RPBE//r²SCAN+rVV10 run on hydroxylated α-Al2O3(0001) (15.3 nm⁻² bridging OH) with 15.3 nm⁻² of the OH exchanged for Cl, A = 1.37 nm² per surface cell (remark: a rebuilt layer, which a real surface needn't reach) finished: E_vac(modified) − E_vac(unmodified), each relative to the potential deep in the slab = 2.47 eV
ωB97M-V/SMD//B3LYP-D4 run on second intermediate in the aqueous oxidation of the Ga-As bond of Ga(OH)2(H2O)-AsH2 (a cluster model of GaAs) by H2O2 with H3O⁺, 3 further explicit waters, etchant at 1 mol/L, its parts already together, multistep oxidation; at this point: with the bond whole and no new group other than water on the metal after the oxidant has split finished: Wiberg bond index of the Ga–As bond to the leaving group = 0.69, q_IAO(central Ga) = 1.21 e, IAO partial charge of the leaving arsenic atom = 0.87 e
CCSD(T)//ωB97X-D3(BJ) run on gas-phase dissociation NHSiMe3 → (CH3)2SiNH + CH3, parent molecule: trimethylsilylaminyl radical (remark: not checked against measurements) finished: BDE(0 K) = 1.74 eV
BEEF-vdW on rescaled rev-vdW-DF2 geometries run on Ag in place of one Ir atom 2.2 Å below the Ir(111) surface (remark: the same calculation in rev-vdW-DF2 missed its lab check on pure metals) finished: substitution energy E_sub (Ag on the Ir site, elemental solid reference states) = 1.53 eV, energy change on moving the impurity to this site from an equivalent site 4.4 Å below the surface = -0.11 eV
PBEsol on r²SCAN geometries run on surface obtained by adding 3.9 Cl atoms per nm² to bare Cu(100), recoil ejection of Cl from the surface, Cl recoil perpendicular to and away from the surface, outermost site, 4 Cl–Cu surface bonds, cell area 1.01 nm², 0 K (remark: the same calculation in r2SCAN missed its lab check on differences between elements' cohesive energies) finished: E_removal (neutral Cl to infinite separation, unrelaxed) = 3.75 eV
DFT (PBEsol) run on polar orthorhombic (Pca21) ZrO2 with Sr on 3.12% of the cation sites and compensating vacancies on 1.56% of the O sites, (001) film, -2% epitaxial strain, one Zr31SrO63 SQS supercell (remark: not checked against measurements) finished: direction-averaged clamped-strain static permittivity = 24.8, static dielectric constant perpendicular to the film plane at constant strain = 27.7, mean high-frequency relative permittivity = 5.46, low-frequency dielectric constant along [100], the long axis, at constant strain = 21.3, b-axis static k value at fixed strain = 25.4, static dielectric constant parallel to the polarization axis c at constant strain = 27.7
RPBE run on chlorine-containing Σ = 7 (321)[-111] symmetrical tilt boundary in face-centred cubic Rh, solute concentration per unit boundary area: 1.23 nm⁻² (remark: the same calculation in r2SCAN missed its lab check) finished: segregation energy at the most favorable segregation site, referenced to the lowest-energy bulk Rh site (negative means segregation is favorable) = -1.46 eV
ωB97M(2)//PBE0-D3(BJ) run on gas-phase reaction GaCl2I → GaCl2 + I (remark: not checked against measurements) finished: bond dissociation enthalpy, ΔH_298 = 284.5 kJ/mol